DFT results

[r²SCAN] (111) germanium(IV) oxide surface (Pa-3, #205): surface energy per unit area = 0.80 J m⁻²
[r²SCAN] CuIn2GeO6 (C2/c): largest atomic magnetic moment = 0.68 Bohr magnetons, saturation magnetization = 0.00 T, energy of the lowest non-ferromagnetic order relative to the ferromagnetic state = -1 meV per magnetic atom
[r²SCAN] hafnium silicide (Hf3Si8) (Pmn2_1, #31), treated as non-magnetic: volume = 18.4 Å³ per atom
[r2SCAN+rVV10] iron gallium sulfide (FeGa2S5) (P2_1, #4): volume = 17.8 Å³ per atom